Simulation summary

1. Y2Sc6AlGaN10 [P1]: GGA-PBEsol E_mix (ref. YSc3AlN5 and YSc3GaN5, both Cm) 0.554 meV/atom